tetragonal LiCa$_2$FeN$_2$ (P4$_2$/mnm, no. 136) by DFT-r2SCAN => magnetic moment 0.00 μB per atom
kesterite Ag$_2$ZnSnTe$_4$ by DFT-r2SCAN => magnetic moment 0.00 μB per atom